DFT results

KLi₃P (#164) was studied in r2SCAN, where its maximum phonon frequency ω_max at the Gamma point (no NAC) equals 476 cm^-1, its min. optical phonon freq. equals 35 cm^-1 and its frequency of K vibrating in phase with its periodic images equals 44 cm^-1.
InO₆TaTi (#14) was studied in r2SCAN, where its clamped-ion dielectric permittivity ε(∞) equals 5.03, its lowest optical phonon frequency at Γ equals 72 cm^-1, its highest zone-centre vibrational frequency including the LO shift equals 850 cm^-1 and its average frequency ω_avg of the polar lattice vibrations equals 231 cm^-1.
Cd₃I₃P (#25) was studied in r²SCAN with spin-orbit coupling, where its bandgap computed using r2SCAN with SOC equals 1.83 eV.
BrClO₄Sr (#8) was studied in r2SCAN, where its formation energy from the elements equals -0.84 eV atom⁻¹.
Ce₄Ge₆MgRh₆ (#229) was studied in r2SCAN, where its density ρ equals 8.40 g/cm³, its energy relative to competing phases equals -11 meV atom⁻¹, its cohesive energy equals 5.24 eV atom⁻¹ and its DOS at the Fermi level equals 0.79 per eV per atom.
In₂Sn₁₇ (#1) was studied in r²SCAN+rVV10 with independent particles and HSE06's gap, where its ε∞ (IPA) equals 19.19, its polarization anisotropy of the absorption onset equals 0.07 eV, its theoretical maximum solar cell efficiency for a film 30 nm thick equals 20.1 % and its optical absorption coefficient α at 589 nm equals 56.44 per μm.
Within r2SCAN, B₂Co₂GdNi (#65) (remark: the magnetic order is undecided) is found to have a net magnetic moment μ of 1.18 μ_B/atom.
Within HSE06+D3, ordered ScSeBr₀.₅Cl₀.₅ (#25) is found to have a formation energy from the elements of -2.05 eV atom⁻¹.
F₆Hg₃Sb (#164) was studied in r²SCAN+rVV10, where its V/N equals 19.4 A^3/atom.
Lu₇Ni₂Te₂ (#44) was studied in r²SCAN+rVV10, from the Fermi surface, where its average unscreened plasma frequency equals 2.18 eV.
Ge₃Li₆NiZn₂ (#44) was studied in r²SCAN, for the best-conducting or the mean polarisation, where its energy ħω_pl of the lowest plasma resonance (highest-conductivity or mean polarisation) equals 1.72 eV.
Within r²SCAN+rVV10, BCaF₅ (#15) is found to have a formation energy from the elements of -3.57 eV atom⁻¹.